monoclinic Cs<sub>3</sub>K<sub>9</sub>Se<sub>8</sub>Zn<sub>2</sub> [Cm]; GGA-PBE; energy of mixing from K6ZnSe4 and Cs6ZnSe4 in the P63mc structure 15.09 meV/atom